Computed values

Formula & Symmetry & Theory & K$_{0}$ [GPa] \\
\hline
B4 Cr1 Fe2 & Immm, #71 & r²SCAN & 247 \\
Ge2 Hf3 & P4/mbm, #127 & r2SCAN+rVV10 & 146 \\
Ba3MgIr2O9 & P63/mmc & GGA-PBEsol & 121 \\
Ag1 In1 Zr1 & P$\bar{6}$m2, #187 & r²SCAN & 102 \\